DFT results

compound	symmetry	functional	result
BaH2TeO2F4	Pmn21	r2SCAN	mean net atomic charge of Ba from Bader analysis 1.75 e; mean net atomic charge of H from Bader analysis 0.63 e; mean net atomic charge of Te from Bader analysis 2.63 e; mean net atomic charge of O from Bader analysis -1.25 e; mean net atomic charge of F from Bader analysis -0.78 e
Ga3Ru4V	I4/mmm	r2SCAN	mean net atomic charge of V from Bader analysis 1.24 e; mean net atomic charge of Ru from Bader analysis -0.68 e; mean net atomic charge of Ga from Bader analysis 0.49 e
HgCd2O2Cl2	C2/m	r2SCAN	mean net atomic charge of Hg from Bader analysis 0.93 e; mean net atomic charge of Cd from Bader analysis 1.28 e; mean net atomic charge of O from Bader analysis -1.10 e; mean net atomic charge of Cl from Bader analysis -0.64 e
La2Fe12P7	Pm	r2SCAN	mean net atomic charge of La from Bader analysis 1.42 e; mean net atomic charge of Fe from Bader analysis 0.42 e; mean net atomic charge of P from Bader analysis -1.13 e
InNiTeO6	P42nm	r2SCAN+U	mean net atomic charge of Ni from Bader analysis 1.53 e; mean net atomic charge of In from Bader analysis 2.05 e; mean net atomic charge of Te from Bader analysis 3.42 e; mean net atomic charge of O from Bader analysis -1.17 e
Ni14CrMo	P4/mmm	r2SCAN	mean net atomic charge of Mo from Bader analysis 0.75 e; mean net atomic charge of Cr from Bader analysis 0.89 e; mean net atomic charge of Ni from Bader analysis -0.12 e
CeKTeBr2	Cmcm	r2SCAN+rVV10	mean net atomic charge of K from Bader analysis 0.85 e; mean net atomic charge of Ce from Bader analysis 1.81 e; mean net atomic charge of Te from Bader analysis -1.17 e; mean net atomic charge of Br from Bader analysis -0.75 e
In3La2Si2	C2/m	r2SCAN	mean net atomic charge of La from Bader analysis 1.33 e; mean net atomic charge of In from Bader analysis -0.24 e; mean net atomic charge of Si from Bader analysis -0.98 e
K3RaBr4	P63/mmc	r2SCAN+rVV10	mean net atomic charge of K from Bader analysis 0.83 e; mean net atomic charge of Ra from Bader analysis 1.01 e; mean net atomic charge of Br from Bader analysis -0.86 e
C10H6F3LiN6	P-1	r2SCAN+rVV10	mean net atomic charge of Li from Bader analysis 0.90 e; mean net atomic charge of C from Bader analysis 0.83 e; mean net atomic charge of N from Bader analysis -1.31 e; mean net atomic charge of H from Bader analysis 0.11 e; mean net atomic charge of F from Bader analysis -0.68 e
α-CoI2	P-3m1	r2SCAN+U+rVV10	mean net atomic charge of Co from Bader analysis 0.94 e; mean net atomic charge of I from Bader analysis -0.47 e
Pt8Ni	I4/mmm	r2SCAN	mean net atomic charge of Ni from Bader analysis 0.56 e; mean net atomic charge of Pt from Bader analysis -0.07 e
Cu2SeF	C2/m	r2SCAN	mean net atomic charge of Cu from Bader analysis 0.67 e; mean net atomic charge of Se from Bader analysis -0.56 e; mean net atomic charge of F from Bader analysis -0.78 e
SnZn2Y2	Cmmm	r2SCAN	mean net atomic charge of Y from Bader analysis 1.54 e; mean net atomic charge of Zn from Bader analysis -0.89 e; mean net atomic charge of Sn from Bader analysis -1.29 e
TaLi7O6	R3	r2SCAN	mean net atomic charge of Li from Bader analysis 0.88 e; mean net atomic charge of Ta from Bader analysis 2.96 e; mean net atomic charge of O from Bader analysis -1.52 e
Tl3AsSe4	Pnma	r2SCAN+rVV10	mean net atomic charge of Tl from Bader analysis 0.56 e; mean net atomic charge of As from Bader analysis 0.62 e; mean net atomic charge of Se from Bader analysis -0.57 e
Zn8RhCa3	R3m	r2SCAN	mean net atomic charge of Ca from Bader analysis 1.29 e; mean net atomic charge of Rh from Bader analysis -0.77 e; mean net atomic charge of Zn from Bader analysis -0.39 e
CuSr3Sb2O9	C2/m	r2SCAN+U	mean net atomic charge of Sr from Bader analysis 1.64 e; mean net atomic charge of Cu from Bader analysis 1.34 e; mean net atomic charge of Sb from Bader analysis 3.06 e; mean net atomic charge of O from Bader analysis -1.38 e
BaMn2O3	Immm	r2SCAN+U	mean net atomic charge of Ba from Bader analysis 1.51 e; mean net atomic charge of Mn from Bader analysis 1.43 e; mean net atomic charge of O from Bader analysis -1.46 e
Pd2Co2Hf3As4	Pm	r2SCAN	mean net atomic charge of Hf from Bader analysis 1.70 e; mean net atomic charge of Co from Bader analysis -0.21 e; mean net atomic charge of Pd from Bader analysis -0.52 e; mean net atomic charge of As from Bader analysis -0.91 e
Rh2CoMg	P4/mmm	r2SCAN	mean net atomic charge of Mg from Bader analysis 1.58 e; mean net atomic charge of Co from Bader analysis 0.46 e; mean net atomic charge of Rh from Bader analysis -1.02 e
CrFeRh4Ga2	P4/mmm	r2SCAN	mean net atomic charge of Cr from Bader analysis 0.96 e; mean net atomic charge of Fe from Bader analysis 0.76 e; mean net atomic charge of Rh from Bader analysis -0.70 e; mean net atomic charge of Ga from Bader analysis 0.54 e
Bi2BaO6	P-31m	r2SCAN	mean net atomic charge of Ba from Bader analysis 1.71 e; mean net atomic charge of Bi from Bader analysis 2.58 e; mean net atomic charge of O from Bader analysis -1.15 e
Zr4ScS8	R-3m	r2SCAN	mean net atomic charge of Sc from Bader analysis 1.78 e; mean net atomic charge of Zr from Bader analysis 2.03 e; mean net atomic charge of S from Bader analysis -1.24 e